At the AM05 level, S substituting for As in CuGa3As2Te2 [P-4m2] (1 in 8) (remark: doubtful: it includes the strain energy of another functional's geometry) shows an energy of substitution of 0.32 eV.
At the SOGGA level, a Sb-for-Sn substitution (Sb_Sn) in Mg2ScSn [P4/mmm, no. 123] (1/8 substitution) (remark: doubtful: it includes the strain energy of another functional's geometry) shows an energy of substitution of 0.02 eV.
At the GGA-PBEsol level, a N-for-P substitution (N_P) in Ga4PAs3 [P-4m2, no. 115] (1/4 substitution) shows an energy of substitution of 1.13 eV.
At the r²SCAN level, a (110) slab of Zr3Fe [P4/mmm, no. 123] (4.5 Å thick film) (remark: doubtful: it includes the strain energy of another functional's geometry) shows a specific surface energy of 1.54 J/m2.
At the r²SCAN level, a Ti-for-In substitution (Ti_In) (site 1 of 2) in Ag2In2SiSe6 [Cc, no. 9] (1/8 substitution) shows a total spin moment ms of the cell of 1 μ_B and a maximum site-projected spin moment of 0.895 μ_B.
According to HSE, La2ScPt4Ga3 [P-4m2] has an electronic density of states near the Fermi level (within about 0.4 eV) of 0.525 states/eV per atom.
At the r²SCAN level, a Na-for-Si substitution (Na_Si) (6-fold site) in Pt2Si3 [P6_3/mmc, no. 194] (1/18 substitution) shows an electronic density of states near the Fermi level (within about 0.4 eV) of 0.283 states/eV per atom.
According to r²SCAN, a neutral Si vacancy (site 1 of 2) in 6R-CaSi2 [R-3m] (24-atom cell, Si-rich) has a ΔEf of 0.99 eV.